DFT results

At the DFT (r2SCAN) level, an O atom (bonded to 2 In and 2 Zn; 3.19 Å from the defect) at an O vacancy (charge +2; the missing O was bonded to 2 Ga and 1 Zn; nearest metals Ga at 2.3 Å, Zn at 2.6 Å, Ga at 3.0 Å, Ga at 3.4 Å and Zn at 3.4 Å) in am-InGaZnO₄ (remark: not checked against measurements; a learned potential made the glass; without the cell's charged background, about 0.2 eV higher per unit of positive charge; with the core hole its sign may differ) shows an initial-state oxygen 1s core-electron binding energy minus its mean value in the film without defects of -0.51 eV and an initial-state chemical shift of the O 1s XPS binding energy from the same atom's defect-free value of 0.00 eV.